Calculated properties

Formula & Symmetry & Case & Method & Remark & Result \\
\hline
single interstitial Na atom in a-Ta$_2$O$_5$ & - & total charge +1, sample mean over the set of cells & r2SCAN & a learned potential made the glass & atoms-in-molecules charge of Na at the migration TS 0.87 e; total spin moment at the transition state (TS) of the hop 0 Bohr magnetons; nearest-neighbor distance of Na at the transition state of migration 2.08 Å; transition-state strain energy of the glass matrix for migration 0.81 eV \\
cubic silicon & Fd$\bar{3}$m & Na interstitial at the (111) coherent twin boundary, in the q = +1 charge state & r2SCAN (VASP) & - & net atomic charge of Na from Bader analysis, lowest-energy site in the fault 0.8 e; d$_{min}$(Na–Si) at the minimum-energy site in the fault 2.629 Å; sodium Bader net charge away from the fault (bulk-like site) 0.8 e; d$_{min}$(Na–Si) far from the fault 2.502 Å \\